Computed values

With r2SCAN+U, we obtain for a random alloy of Ta2V0.25Ni0.75O6 [P42/mnm] a ΔE_mix of 0.4 meV per atom, a regular-solution interaction parameter of 0.020 eV per shared site, a crystallographic density Dx of 8.33 g/cm³ and a relative volume of mixing ΔV_mix/V_Vegard of 0.0 %.
Calculations on a random solid solution of Zn₀.₆₂₅Mg₀.₃₇₅GeAs₂ [#122] with r²SCAN yield a ΔE_mix of 7.1 meV per atom, a regular-solution interaction parameter of 0.122 eV per shared site, a crystallographic density Dx of 4.85 g/cm³ and a relative volume of mixing ΔV_mix/V_Vegard of 0.0 %.
With r²SCAN, we obtain for a random alloy of Ti0.5Ta0.5C [Fm-3m] a ΔE_mix of -60.9 meV per atom, a regular-solution interaction parameter of -0.487 eV per shared site, a crystallographic density Dx of 9.85 g/cm³ and a relative volume of mixing ΔV_mix/V_Vegard of 0.4 %.
Calculations on a random solid solution of Mo₀.₈₅Hf₀.₁₅Se₂ [#160] with r2SCAN+rVV10 yield a ΔE_mix of 42.3 meV per atom, a regular-solution interaction parameter of 0.994 eV per shared site, a net spin magnetic moment per atom of 0.03 Bohr magnetons per atom, a crystallographic density Dx of 6.99 g/cm³ and a relative volume of mixing ΔV_mix/V_Vegard of -0.9 %.
With r²SCAN, we obtain for a random alloy of Ru0.75Ti0.25O2 [P42/mnm] a ΔE_mix of 26.6 meV per atom, a regular-solution interaction parameter of 0.426 eV per shared site, a crystallographic density Dx of 6.29 g/cm³ and a relative volume of mixing ΔV_mix/V_Vegard of 0.6 %.
Calculations on a random solid solution of Zr₀.₇₅Sc₀.₂₅B₁₂ [#225] with r²SCAN yield a ΔE_mix of 0.1 meV per atom, a regular-solution interaction parameter of 0.005 eV per shared site, a crystallographic density Dx of 3.44 g/cm³ and a relative volume of mixing ΔV_mix/V_Vegard of 0.0 %.
With r²SCAN, we obtain for a random alloy of In0.5Lu1.5O3 [Ia-3] a ΔE_mix of 18.4 meV per atom, a regular-solution interaction parameter of 0.245 eV per shared site, a crystallographic density Dx of 8.90 g/cm³ and a relative volume of mixing ΔV_mix/V_Vegard of 0.2 %.
Calculations on a random solid solution of Sr₂V₀.₂₅Sn₀.₇₅O₄ [#139] with r2SCAN+U yield a ΔE_mix of 3.4 meV per atom, a regular-solution interaction parameter of 0.126 eV per shared site, a net spin magnetic moment per atom of 0.00 Bohr magnetons per atom, a crystallographic density Dx of 5.58 g/cm³ and a relative volume of mixing ΔV_mix/V_Vegard of 0.3 %.
Calculations on a random solid solution of Bi₂Fe₂.₅Al₁.₅O₉ [#55] with r2SCAN+U yield a ΔE_mix of 11.5 meV per atom, a regular-solution interaction parameter of 0.184 eV per shared site, a net spin magnetic moment per atom of 0.00 Bohr magnetons per atom, a crystallographic density Dx of 6.33 g/cm³ and a relative volume of mixing ΔV_mix/V_Vegard of -0.2 %.
Calculations on a random solid solution of In₂V₀.₅Ti₀.₅O₅ [#62] with r2SCAN+U yield a ΔE_mix of 0.0 meV per atom, a regular-solution interaction parameter of 0.001 eV per shared site, a net spin magnetic moment per atom of 0.06 Bohr magnetons per atom, a crystallographic density Dx of 6.31 g/cm³ and a relative volume of mixing ΔV_mix/V_Vegard of 0.0 %.
With r²SCAN, we obtain for a random alloy of Mn0.5Ga0.5Pd2 [Pnma] a ΔE_mix of 16.3 meV per atom, a regular-solution interaction parameter of 0.196 eV per shared site, a crystallographic density Dx of 10.34 g/cm³ and a relative volume of mixing ΔV_mix/V_Vegard of 0.0 %.
With r²SCAN, we obtain for a random solid solution of Cu₂ZnSn₀.₇₅Ge₀.₂₅S₄ [#31] a ΔE_mix of 2.5 meV per atom, a regular-solution interaction parameter of 0.105 eV per shared site, a crystallographic density Dx of 4.55 g/cm³ and a relative volume of mixing ΔV_mix/V_Vegard of 0.0 %.
Calculations on a random solid solution of MoSe₀.₇₅S₁.₂₅ [#194] with r2SCAN+rVV10 yield a ΔE_mix of 2.3 meV per atom, a regular-solution interaction parameter of 0.015 eV per shared site, a crystallographic density Dx of 5.65 g/cm³ and a relative volume of mixing ΔV_mix/V_Vegard of 0.6 %.
With r²SCAN, we obtain for a random solid solution of Ba₂Sn₀.₈₈₉Zr₀.₁₁₁O₄ [#139] a ΔE_mix of -1.5 meV per atom, a regular-solution interaction parameter of -0.109 eV per shared site, a crystallographic density Dx of 6.53 g/cm³ and a relative volume of mixing ΔV_mix/V_Vegard of 0.0 %.
Calculations on a random alloy of Fe2Mn0.75V0.25Al [I4/mmm] with r²SCAN (remark: The cell didn't keep the structure that is given, since it was strained by 11%, so its values are those of a distorted form) yield a ΔE_mix of 27.9 meV per atom, a regular-solution interaction parameter of 0.594 eV per shared site, a crystallographic density Dx of 6.36 g/cm³ and a relative volume of mixing ΔV_mix/V_Vegard of 3.0 %.
With r²SCAN, we obtain for a random alloy of Ca0.75Sr0.25Rh2Ge2 [I4/mmm] a ΔE_mix of 2.9 meV per atom, a regular-solution interaction parameter of 0.078 eV per shared site, a crystallographic density Dx of 7.38 g/cm³ and a relative volume of mixing ΔV_mix/V_Vegard of -0.1 %.
Calculations on a random solid solution of Cu₂HgSiSe₃S [#31] with r²SCAN yield a ΔE_mix of 4.6 meV per atom, a regular-solution interaction parameter of 0.049 eV per shared site, a crystallographic density Dx of 5.99 g/cm³ and a relative volume of mixing ΔV_mix/V_Vegard of 0.0 %.
Calculations on a random alloy of V0.233Ta0.767B [Cmcm] with r²SCAN yield a ΔE_mix of 33.8 meV per atom, a regular-solution interaction parameter of 0.378 eV per shared site, a crystallographic density Dx of 12.45 g/cm³ and a relative volume of mixing ΔV_mix/V_Vegard of 0.9 %.
With r2SCAN+rVV10, we obtain for a random alloy of Hg0.867Ge0.133Te [F-43m] (remark: The cell didn't keep the structure that is given, since its atoms lie 0.42 Å (rms) from their sites and it was strained by 5%, so its values are those of a distorted form) a ΔE_mix of -1.7 meV per atom, a regular-solution interaction parameter of -0.030 eV per shared site, a crystallographic density Dx of 7.63 g/cm³ and a relative volume of mixing ΔV_mix/V_Vegard of -3.0 %.
Calculations on a random solid solution of Ag₀.₂₅₄Pt₀.₇₄₆ [#225] with r²SCAN yield a ΔE_mix of 7.5 meV per atom, a regular-solution interaction parameter of 0.040 eV per shared site, a crystallographic density Dx of 18.33 g/cm³ and a relative volume of mixing ΔV_mix/V_Vegard of -0.7 %.
With r²SCAN, we obtain for a random alloy of Ga0.745Al0.255As [F-43m] a ΔE_mix of 2.6 meV per atom, a regular-solution interaction parameter of 0.027 eV per shared site, a crystallographic density Dx of 4.87 g/cm³ and a relative volume of mixing ΔV_mix/V_Vegard of 0.0 %.
Calculations on a random solid solution of Cd₀.₇₅Pb₀.₂₅Se [#186] with r2SCAN+rVV10 (remark: The cell didn't keep the structure that is given, since its atoms moved up to 1.0 Å from their sites, so its values are those of a distorted form) yield a ΔE_mix of 44.1 meV per atom, a regular-solution interaction parameter of 0.470 eV per shared site, a crystallographic density Dx of 6.01 g/cm³ and a relative volume of mixing ΔV_mix/V_Vegard of -1.7 %.
Calculations on a random solid solution of W₀.₆₅Pt₀.₃₅Se₂ [#194] with r2SCAN+rVV10 (remark: The cell didn't keep the structure that is given, since its atoms moved up to 1.4 Å from their sites, so its values are those of a distorted form) yield a ΔE_mix of 13.5 meV per atom, a regular-solution interaction parameter of 0.178 eV per shared site, a crystallographic density Dx of 8.64 g/cm³ and a relative volume of mixing ΔV_mix/V_Vegard of 6.3 %.
Calculations on a random alloy of LaV0.875Y0.125O3 [P21/c] with r2SCAN+U yield a ΔE_mix of 21.8 meV per atom, a regular-solution interaction parameter of 0.998 eV per shared site, a crystallographic density Dx of 6.40 g/cm³ and a relative volume of mixing ΔV_mix/V_Vegard of 0.6 %.